rev-vdW-DF2 gives a neutral vacancy on the Ti sublattice (site 1 of 2) in NbTi₂HfN₄ in P4mm (32-atom supercell) a N(E) within ~0.4 eV of E_F of 0.390 states/eV per atom.

r2SCAN meta-GGA predicts that substitutional P on the Sb site in MgBa₂SbO₆ in Fm3̄m (site fraction 1/4) has a lattice parameter a of 8.124 Å, an average distance from the impurity site to the 6 nearest atoms of 1.708 Å and a volume change per atom of -2.523 %.

DFT (PBEsol) predicts that NiCu₂AsS₄ in I4̄2m has a bulk modulus B of 87 GPa.

r²SCAN+rVV10 predicts that double perovskite TaAlCa₂O₆ (010) (8.1-Å-thick slab) has an IP of 6.15 eV.